Simulation summary

When an isolated neutral Pd–Xe atom pair (lowest state found, referenced to the free atoms) is calculated with scalar-relativistic r2SCAN (remark: not checked against measurements), the interaction energy (2.4 Å apart) is -0.532 eV.
When an isolated neutral Fe–Bi atom pair (lowest state found, referenced to the free atoms) is calculated with scalar-relativistic Hartree-Fock (remark: not checked against measurements; lacks spin-orbit coupling, which matters here), the interaction energy (1 Å apart) is 205.7 eV, the interaction energy (1.1 Å apart) is 136.8 eV, the interaction energy (1.2 Å apart) is 91.62 eV, the interaction energy (1.3 Å apart) is 61.09 eV, the interaction energy (1.4 Å apart) is 41.27 eV and the interaction energy (1.5 Å apart) is 28.28 eV.